{"compound": "La7Te8", "space_group": "Cmcm", "method": "r²SCAN+rVV10", "shear modulus [GPa]": 17, "elastic modulus (E) [GPa]": 45}
{"compound": "Hf2Ir5InB2", "space_group": "P4/mbm", "method": "r2SCAN", "shear modulus [GPa]": 125, "elastic modulus (E) [GPa]": 324}
{"compound": "Sc8Zn3B12", "space_group": "Imm2", "method": "r2SCAN", "shear modulus [GPa]": 120, "elastic modulus (E) [GPa]": 281}
{"compound": "ordered Sr1.5Ca0.5MnO4", "space_group": "P4mm", "method": "r²SCAN+U", "shear modulus [GPa]": 87, "elastic modulus (E) [GPa]": 217}